1. Ta2Nb3Fe (Cmmm): r²SCAN bulk modulus K 176 GPa
2. potassium strontium hexanitrocuprate(II) (Fmmm): r²SCAN bulk modulus K 35 GPa
3. Bi<sub>2</sub>Ba<sub>5</sub>O<sub>2</sub> (C2/m): r²SCAN+rVV10 bulk modulus K 30 GPa
4. BiSbTe (Pnma): r²SCAN+rVV10 bulk modulus K 28 GPa